Task: estimate the DFT (r2SCAN) result for Rh3Te2 [#11].
Answer: optical absorption per unit volume of a small spherical particle in water between 400 and 700 nm 17 μm²/μm³ and optical absorption per unit volume of a small spherical particle in water between 700 and 1350 nm 3.9 μm²/μm³

Task: estimate the r2SCAN+rVV10 result for NaAg5Br8 [#82].
Answer: optical absorption per unit volume of a small spherical particle in water between 400 and 700 nm 4.3 μm²/μm³ and optical absorption per unit volume of a small spherical particle in water between 700 and 1350 nm 21 μm²/μm³

Q: What does DFT (r2SCAN) give for SrLa4Ag5 [#123]?
A: The optical absorption per unit volume of a small spherical particle in water between 400 and 700 nm is 29 μm²/μm³ and the optical absorption per unit volume of a small spherical particle in water between 700 and 1350 nm is 8.2 μm²/μm³.

Task: estimate the DFT (r2SCAN) result for Mg7Pd2Zn [#156].
Answer: optical absorption per unit volume of a small spherical particle in water between 400 and 700 nm 18 μm²/μm³ and optical absorption per unit volume of a small spherical particle in water between 700 and 1350 nm 3.0 μm²/μm³

Q: What does DFT (r2SCAN) give for Au2GaBi [#12]?
A: The optical absorption per unit volume of a small spherical particle in water between 400 and 700 nm is 10 μm²/μm³ and the optical absorption per unit volume of a small spherical particle in water between 700 and 1350 nm is 1.9 μm²/μm³.

Task: estimate the r2SCAN+rVV10 result for Ni2AsSe2 [P63/mmc].
Answer: optical absorption per unit volume of a small spherical particle in water between 400 and 700 nm 15 μm²/μm³ and optical absorption per unit volume of a small spherical particle in water between 700 and 1350 nm 5.0 μm²/μm³

Q: What does DFT (r2SCAN) give for ZrCo2Al5 [I4/mmm]?
A: The optical absorption per unit volume of a small spherical particle in water between 400 and 700 nm is 13 μm²/μm³ and the optical absorption per unit volume of a small spherical particle in water between 700 and 1350 nm is 5.6 μm²/μm³.

Q: What does DFT (r2SCAN) give for LaNiGa3 [#119]?
A: The optical absorption per unit volume of a small spherical particle in water between 400 and 700 nm is 14 μm²/μm³ and the optical absorption per unit volume of a small spherical particle in water between 700 and 1350 nm is 7.2 μm²/μm³.

Q: What does DFT (r2SCAN) give for Mn2RhCu [#25]?
A: The optical absorption per unit volume of a small spherical particle in water between 400 and 700 nm is 11 μm²/μm³ and the optical absorption per unit volume of a small spherical particle in water between 700 and 1350 nm is 3.6 μm²/μm³.

Q: What does DFT (r2SCAN) give for RhIr2Te6 [#12]?
A: The optical absorption per unit volume of a small spherical particle in water between 400 and 700 nm is 9.1 μm²/μm³ and the optical absorption per unit volume of a small spherical particle in water between 700 and 1350 nm is 3.7 μm²/μm³.

Q: What does DFT (r2SCAN) give for Ta6RhPt [Pm-3]?
A: The optical absorption per unit volume of a small spherical particle in water between 400 and 700 nm is 9.1 μm²/μm³ and the optical absorption per unit volume of a small spherical particle in water between 700 and 1350 nm is 3.1 μm²/μm³.

Task: estimate the DFT (r2SCAN) result for MoRu2Zn [P4/mmm].
Answer: optical absorption per unit volume of a small spherical particle in water between 400 and 700 nm 7.6 μm²/μm³ and optical absorption per unit volume of a small spherical particle in water between 700 and 1350 nm 3.3 μm²/μm³

Q: What does DFT (r2SCAN) give for LaZn2 [#189]?
A: The optical absorption per unit volume of a small spherical particle in water between 400 and 700 nm is 16 μm²/μm³ and the optical absorption per unit volume of a small spherical particle in water between 700 and 1350 nm is 4.0 μm²/μm³.

Q: What does DFT (r2SCAN) give for Mo2OsB2 [#58]?
A: The optical absorption per unit volume of a small spherical particle in water between 400 and 700 nm is 12 μm²/μm³ and the optical absorption per unit volume of a small spherical particle in water between 700 and 1350 nm is 3.4 μm²/μm³.

Task: estimate the DFT (r2SCAN) result for HfPdGa2 [#62].
Answer: optical absorption per unit volume of a small spherical particle in water between 400 and 700 nm 11 μm²/μm³ and optical absorption per unit volume of a small spherical particle in water between 700 and 1350 nm 3.6 μm²/μm³

Task: estimate the DFT (r2SCAN) result for La6RuPdPt2 [#146].
Answer: optical absorption per unit volume of a small spherical particle in water between 400 and 700 nm 18 μm²/μm³ and optical absorption per unit volume of a small spherical particle in water between 700 and 1350 nm 5.9 μm²/μm³

Task: estimate the DFT (r2SCAN) result for Ca2Pd5Ge2 [#123].
Answer: optical absorption per unit volume of a small spherical particle in water between 400 and 700 nm 23 μm²/μm³ and optical absorption per unit volume of a small spherical particle in water between 700 and 1350 nm 5.3 μm²/μm³

Task: estimate the DFT (r2SCAN) result for Fe4Rh [I4/m].
Answer: optical absorption per unit volume of a small spherical particle in water between 400 and 700 nm 14 μm²/μm³ and optical absorption per unit volume of a small spherical particle in water between 700 and 1350 nm 5.0 μm²/μm³

Q: What does DFT (r2SCAN) give for Zr5Al [Cmmm]?
A: The optical absorption per unit volume of a small spherical particle in water between 400 and 700 nm is 14 μm²/μm³ and the optical absorption per unit volume of a small spherical particle in water between 700 and 1350 nm is 3.8 μm²/μm³.

Task: estimate the DFT (r2SCAN) result for β-lithium aluminide.
Answer: optical absorption per unit volume of a small spherical particle in water between 400 and 700 nm 6.2 μm²/μm³ and optical absorption per unit volume of a small spherical particle in water between 700 and 1350 nm 1.1 μm²/μm³

Task: estimate the DFT (r2SCAN) result for YCu4Si2 [#65].
Answer: optical absorption per unit volume of a small spherical particle in water between 400 and 700 nm 20 μm²/μm³ and optical absorption per unit volume of a small spherical particle in water between 700 and 1350 nm 6.3 μm²/μm³

Q: What does DFT (r2SCAN) give for ZrAu6Zn [#12]?
A: The optical absorption per unit volume of a small spherical particle in water between 400 and 700 nm is 13 μm²/μm³ and the optical absorption per unit volume of a small spherical particle in water between 700 and 1350 nm is 4.1 μm²/μm³.

Task: estimate the DFT (r2SCAN) result for YScPd4Sn2 [R-3m].
Answer: optical absorption per unit volume of a small spherical particle in water between 400 and 700 nm 21 μm²/μm³ and optical absorption per unit volume of a small spherical particle in water between 700 and 1350 nm 6.5 μm²/μm³

Task: estimate the DFT (r2SCAN) result for Ag2Au9In [P4/mmm].
Answer: optical absorption per unit volume of a small spherical particle in water between 400 and 700 nm 29 μm²/μm³ and optical absorption per unit volume of a small spherical particle in water between 700 and 1350 nm 1.1 μm²/μm³

Q: What does DFT (r2SCAN) give for ZrTiNi2 [#11]?
A: The optical absorption per unit volume of a small spherical particle in water between 400 and 700 nm is 12 μm²/μm³ and the optical absorption per unit volume of a small spherical particle in water between 700 and 1350 nm is 4.5 μm²/μm³.

Task: estimate the DFT (r2SCAN) result for TiPdCuZn [#216].
Answer: optical absorption per unit volume of a small spherical particle in water between 400 and 700 nm 15 μm²/μm³ and optical absorption per unit volume of a small spherical particle in water between 700 and 1350 nm 6.3 μm²/μm³

Q: What does DFT (r2SCAN) give for Ca2Cu7Ga3 [#10]?
A: The optical absorption per unit volume of a small spherical particle in water between 400 and 700 nm is 30 μm²/μm³ and the optical absorption per unit volume of a small spherical particle in water between 700 and 1350 nm is 2.6 μm²/μm³.

Q: What does r2SCAN+rVV10 give for LaYAu2Bi4 [#99]?
A: The optical absorption per unit volume of a small spherical particle in water between 400 and 700 nm is 14 μm²/μm³ and the optical absorption per unit volume of a small spherical particle in water between 700 and 1350 nm is 4.0 μm²/μm³.

Task: estimate the DFT (r2SCAN) result for HfZr2TaN [#123].
Answer: optical absorption per unit volume of a small spherical particle in water between 400 and 700 nm 15 μm²/μm³ and optical absorption per unit volume of a small spherical particle in water between 700 and 1350 nm 4.5 μm²/μm³

Task: estimate the DFT (r2SCAN) result for CuAu3Zn8 [Fmmm].
Answer: optical absorption per unit volume of a small spherical particle in water between 400 and 700 nm 18 μm²/μm³ and optical absorption per unit volume of a small spherical particle in water between 700 and 1350 nm 2.0 μm²/μm³

Q: What does DFT (r2SCAN) give for Ba3SrAl8 [#160]?
A: The optical absorption per unit volume of a small spherical particle in water between 400 and 700 nm is 17 μm²/μm³ and the optical absorption per unit volume of a small spherical particle in water between 700 and 1350 nm is 4.7 μm²/μm³.

Q: What does DFT (r2SCAN) give for Ir2GeSi [#11]?
A: The optical absorption per unit volume of a small spherical particle in water between 400 and 700 nm is 9.4 μm²/μm³ and the optical absorption per unit volume of a small spherical particle in water between 700 and 1350 nm is 8.0 μm²/μm³.